Calculations on a metal with a share of the trapped electrons at interstitial H (charge -1; with two electrons trapped on metals) in amorphous GaZnO_x (Ga/Zn = 5/1) with LAK on r2SCAN geometries (remark: such values missed their lab check; a learned potential made the glass; some sites may ionize in a larger cell; some sites include a lasting rearrangement of the glass; most sites are probably less stable than at charge +1) yield an average magnitude of C_Q(⁷¹Ga) over 12 such Ga sites of 30.0 MHz, a minimum absolute ⁷¹Ga quadrupolar coupling constant C_Q among 12 sites where that atom is Ga of 19.6 MHz, a ⁷¹Ga QCC magnitude (C_Q), max. of 12 sites where the metal is Ga of 38.5 MHz and a 1σ dispersion of the absolute quadrupole coupling constant C_Q of gallium-71 over 12 sites occupied by gallium of 5.4 MHz.

With r2SCAN, we obtain for a metal with a share of the trapped electrons at interstitial H (charge -1; with two electrons trapped on metals) in amorphous In-Ga-Zn oxide (In:Ga:Zn = 2:2:1) (remark: such values missed their lab check; a learned potential made the glass; some sites may ionize in a larger cell; some sites aren't minima in HSE06; some sites include a lasting rearrangement of the glass; most sites are probably less stable than at charge +1) a ⁷¹Ga QCC magnitude (C_Q), max. of 10 sites where the metal is Ga of 33.5 MHz and a 1σ dispersion of the absolute quadrupole coupling constant C_Q of gallium-71 over 10 sites occupied by gallium of 6.3 MHz.

Calculations on the nearest metal to an H on metal at an O vacancy holding one H (charge -1; with two electrons trapped on metals) in low-density a-InGaZnO4 (ρ = 5.24 g/cm³) with HSE06 on r2SCAN geometries (remark: such values missed their lab check; a learned potential made the glass; some sites may ionize in a larger cell; some sites include a lasting rearrangement of the glass; most sites are probably less stable than at charge +1) yield an average magnitude of C_Q(⁷¹Ga) over 15 such Ga sites of 18.3 MHz, a minimum absolute ⁷¹Ga quadrupolar coupling constant C_Q among 15 sites where that atom is Ga of 9.3 MHz, a ⁷¹Ga QCC magnitude (C_Q), max. of 15 sites where the metal is Ga of 32.6 MHz, a 1σ dispersion of the absolute quadrupole coupling constant C_Q of gallium-71 over 15 sites occupied by gallium of 7.1 MHz, a size of the quadrupole coupling C_Q of ⁷¹Ga (mean over the 12 sites where it's bonded to 3 O and 1 H) of 19.3 MHz and a size of the quadrupole coupling C_Q of ⁷¹Ga (mean over the 3 sites where it's bonded to 4 O and 1 H) of 14.1 MHz.

With HSE06 on r2SCAN geometries, we obtain for the nearest metal to an H on metal at an O vacancy holding two H (charge +2) in non-crystalline In–Ga–Zn oxide with [In]:[Ga]:[Zn] = 1:3:2 (remark: such values missed their lab check; a learned potential made the glass; some sites include a lasting rearrangement of the glass) an average magnitude of C_Q(⁷¹Ga) over 6 such Ga sites of 13.8 MHz, a minimum absolute ⁷¹Ga quadrupolar coupling constant C_Q among 6 sites where that atom is Ga of 7.9 MHz, a ⁷¹Ga QCC magnitude (C_Q), max. of 6 sites where the metal is Ga of 20.0 MHz and a 1σ dispersion of the absolute quadrupole coupling constant C_Q of gallium-71 over 6 sites occupied by gallium of 4.4 MHz.